When the elementary step Si2H6(ads) + F(ads) → SiH3SiH2(ads) + HF(ads) on tetragonal MoSi2(110) (Mo/Si termination) is calculated with optB88-vdW//rev-vdW-DF2 (remark: the same calculation in rev-vdW-DF2 missed its lab check; an adsorbate has partly split), the energy barrier measured from the isolated adsorbed reactants is 1.13 eV.
We ran rev-vdW-DF2 on the reaction Ru(CH2CHCH2)2(cod)* + O* → Ru(CH2CHCH2)(cod)* + CH2CHCH2O* on Ru(0001) precovered with 7.5 O per nm² (1.59 nm² cell, cod: 1,5-cyclooctadiene) (remark: this method missed its lab check on clean surfaces' barriers; the barrier may be too high, as the path starts above the reactants' lowest state; only an estimate, as no saddle converged) and found that its energy barrier measured from the isolated adsorbed reactants is 1.69 eV.
We ran optB88-vdW//rev-vdW-DF2 on the reaction Ir(EtCp)(CO)2* + O* → Ir(EtCp)(CO)* + CO2* on Ir(111) precovered with 7.4 O per nm² (1.61 nm² cell) (remark: the same calculation in rev-vdW-DF2 missed its lab check on clean surfaces' barriers) and found that its energy barrier measured from the isolated adsorbed reactants is 1.71 eV.
We ran r2SCAN+rVV10//rev-vdW-DF2 on CH3N(C)CH2C(CH3)O* + O* -> CH3N(C)CH2C(CH2)O* + OH* on Ni (111) (remark: the same calculation in rev-vdW-DF2 missed its lab check; the barrier may be too low, as DFT didn't follow the whole path) and found that its energy barrier measured from the isolated adsorbed reactants is 0.64 eV.